Computed values

compound; symmetry; theory; result
hexagonal Ti4InC2S; P-6m2; DFT-r2SCAN; "calculated density 5.471 g/cc; mean nearest-neighbour distance 2.291 Å; length of lattice vector a 3.165 Å; cell length c 12.68 Å; mean C-site bond distance (CN = 6) 2.140 Å"
tetragonal Ru3Ni2Al5; P4/mmm; DFT-r2SCAN; "calculated density 7.253 g/cc; mean nearest-neighbour distance 2.528 Å; length of lattice vector a 2.973 Å; cell length c 14.39 Å; mean Ni-site bond distance (CN = 14) 2.686 Å"
cubic TiVMoPt; F-43m; DFT-r2SCAN; "calculated density 10.98 g/cc; mean nearest-neighbour distance 2.675 Å; length of lattice vector a 6.178 Å; mean Pt-site bond distance (CN = 8) 2.675 Å"
tetragonal AgCuAl2S4; I-42m; DFT-r2SCAN; "calculated density 3.735 g/cc; mean nearest-neighbour distance 2.310 Å; length of lattice vector a 5.302 Å; cell length c 11.19 Å; mean S-site bond distance (CN = 4) 2.343 Å"